Simulation summary

[r²SCAN+rVV10] Ruddlesden-Popper Sr3Ti2O7 with 1 Sr replaced by Pb per 2 formula units, stress-free, space group P1 (remark: not checked against measurements): effective CN of Pb atoms = 7.1, largest Pb displacement magnitude u_max from ideal positions = 0.20 Å, average Ti bond length = 1.952 Å, minimum Ti bond distance d_min = 1.880 Å, effective CN of Ti atoms = 5.9, largest Ti displacement magnitude u_max from ideal positions = 0.06 Å